At the GAM level, Sr4InGa5Si2 (Imm2) shows a ΔEf of -0.10 eV atom⁻¹.

According to optPBE-vdW, Zn2GaPN4 (I-4) (biaxial ε∥ = +3%, (001) plane) has an energy relative to the unstrained structure of 13.38 meV per atom and a mean in-plane stress σ∥ (positive = tensile) of 6.310 GPa.